BeHg₂Te₃ (Cmc2₁) | B1WC | calculated min. direct gap 1.232 eV
LaYO₂Se (I4mm) | HSE06 | calculated VBM–CBM gap 3.31 eV
SrPbTeO₆ (P312), +4.5% [0001]/[112̄0] shear strain | r2SCAN | average nearest-neighbor distance 2.028 Å | shortest center-to-vertex distance in the Sr coordination polyhedron 2.510 Å | longest Sr bond length in the first coordination shell 2.638 Å
MgY₂Ag (P4/mmm) | OFR2 | mean atomic volume 24.8 A^3/atom